DFT results

[DFT (PBEsol)] Co segregant at the Ti-terminated Rh(111)/TiN(111) coincidence interface, solute coverage 1 atom per 1.00 nm², 16:13 coincidence cell, 13.9° rotation, TiN strained -0.4% and -0.4% (remark: the same calculation in r2SCAN missed its lab check; an idealized interface, with no sites tried inside the TiN; the conductor would break within itself first): change in ideal work of separation per segregant atom, Rice-Wang thermodynamic model, segregant on the TiN fracture surface (negative if embrittling) = 0.55 eV
[HSE06 on r²SCAN+rVV10 geometries] zinc blende AlN co-doped with 8.33% Mg and 8.33% Hf on the cation sites, stress-free, Al40Mg4Hf4N48 SQS supercell, one configuration (remark: not checked against measurements): VBM relative to wurtzite, aligned at the anions = 0.17 eV, CBM relative to wurtzite CBM (aligned at the anions) = -0.45 eV
[r²SCAN+rVV10] amorphous HfO2 with 6.7 OH per nm², reaction HfCpCl3 → Hf(C5H5)Cl2* + Cl* (HfCpCl3 = trichloro(cyclopentadienyl)hafnium), 1.19 nm² cell (remark: one patch of a glass that a learned potential made): product-state length of the newly formed Hf–O bond = 2.04 Å, product-state length of the newly formed Cl–Hf bond = 2.60 Å
[transition-state theory on rev-vdW-DF2//r²SCAN+rVV10 (no better than guessing on published processes)] bare W(110) surface relative to amorphous TiO2 with 4.1 OH nm⁻², initial uptake of tetrakis(dimethylamido)hafnium after the inhibitor (dimethylamino)trimethylsilane (100 Pa; a full layer wherever it stays), precursor partial pressure 10 Pa (remark: this method missed its lab check on sticking probabilities; first steps on ideal surfaces, not a film's selectivity; one patch of a glass that a learned potential made; this approach missed its lab check on selectivity; uptake on TiO2 is rough; uptake on W(110) may be too high): log10 of the ratio of the uptake rate on W(110) to that on TiO2 at 150 °C = 8.6, log10 of the ratio of the uptake rate on W(110) to that on TiO2 at 250 °C = 6.8, log10 of the ratio of the uptake rate on W(110) to that on TiO2 at 350 °C = 5.6
[r²SCAN + transition-state theory with r²SCAN vibrations] orthorhombic ScSi (Cmcm), Si_Sc–V_Sc defect complex (remark: this method missed its lab check on diffusion in compounds; its lowest form is 2 × Sc vacancy plus Si interstitial; a lower path may exist): log10(D_defect,b / cm² s⁻¹) at 300 °C = -19.8
[DD-PBE0 + transition-state theory with r²SCAN prefactors] interstitial H2 molecule in a-InGaZnO of composition In:Ga:Zn = 3:1:1, mean over sites next to voids (remark: a learned potential made the glass; not checked against measurements): log10 of the lowest-barrier hop rate per second for H2 migration, charge 0, at 100 °C = -2.7, log10 of the lowest-barrier hop rate per second for H2 migration, charge 0, at 250 °C = 1.5, log10 of the lowest-barrier hop rate per second for H2 migration, charge 0, at 400 °C = 3.9
[DD-r²SCAN] diamond cubic Si (Fd-3m), Os interstitial (Os_i), minimum-energy configuration at every charge state: donor level (+/0) above Ev = 0.29 eV, pressure derivative of the (+1/0) level position above the valence-band maximum = -4 meV/GPa, d(EC − ET)/dp, +1/0 level = -13 meV/GPa; vs measured: Si (Fd-3m): defect level above the valence band = 0.3 eV (for Os, donor, interstitial (uncertain))
[r²SCAN+rVV10//rev-vdW-DF2] reaction CH3Cl* → CH3* + Cl* on Si-terminated ZrSi2(021) (axes c < a < b) (remark: the same calculation in rev-vdW-DF2 missed its lab check): Ea from the adsorbed reactant = 0.34 eV, transition-state energy referenced to the vapor-phase reactant = -0.14 eV
[vdW-DF2] H/β-Mo2N(001) (bare surface), adsorbate density 0.69 nm^-2 (remark: the surface is metastable, as it has a lower form): shortest H(adsorbate)-Mo(surface) bond length = 2.13 Å
[HSE06 (partly with r²SCAN force constants) + T-matrix and Boltzmann transport] zinc-blende BP, Sb substituting for B (Sb_B), neutral charge state, defect density 1×10²⁰ cm⁻³ (remark: the same calculation in r2SCAN missed its lab check; rough, as its electronic state depends on the k-points): LTC at 300 K with a 20 nm boundary MFP = 26.7 W m⁻¹ K⁻¹, LTC at 300 K with a 100 nm boundary MFP = 57.8 W m⁻¹ K⁻¹, LTC at 300 K with a 1000 nm boundary MFP = 91.1 W m⁻¹ K⁻¹
[HSE06 on r²SCAN geometries] non-crystalline InGaZnO4, In atom (bonded to 6 O; 3.80 Å from the defect) at interstitial H (charge -1; as H on metal; nearest metals In at 1.7 Å, Ga at 2.4 Å, In at 2.6 Å, In at 3.1 Å and In at 3.2 Å) (remark: such values missed their lab check, which had only other elements; a learned potential made the glass; usually not the lowest form at this charge): ¹¹⁵In NQCC (C_Q) = -121 MHz
[RPBE//r²SCAN+rVV10] β-phase Si3N4 (0001) surface functionalized with NH2 at 6.0 groups/nm² and NH at 6.0 groups/nm², etch step (*N)2(*NH)ZrF + HF(g) + H2O(g) → (*N)2ZrF2···*NH2 + H2O(g) (HF adding across the Zr-N back bond (to *NH), with H2O as the proton's relay; Zr in place of the reacting Si atom; the site also has a dative bond to *NH), lateral cell size: 1.50 nm² (remark: r2SCAN+rVV10 missed its lab check on barriers): ΔE‡ relative to the adsorbed reactants = 0.41 eV, ETS (relative to separated reactants) = 0.15 eV, backward barrier from the surface-bound products = 0.92 eV